compound & space group & theory & remark & excess enthalpy over a mechanical mixture of Pm3̄m FeAl and Pm3̄m FeGe [meV atom⁻¹] \\
\hline
Fe2AlGe & P4/mmm & DFT (LDA) & doubtful: it includes the strain energy of another functional's geometry & -70.62 \\